{"formula": "tetragonal HgZnS2", "sg": "P-4m2, #115", "xc": "Stillinger-Weber (force field)", "mixing energy relative to ZnS and HgS in the F-43m structure [meV/atom]": 15.76}
{"formula": "ZnHg3S4", "sg": "P-43m", "xc": "LDA", "remark": "doubtful: it includes the strain energy of another functional's geometry", "mixing energy relative to ZnS and HgS in the F-43m structure [meV/atom]": 11.92}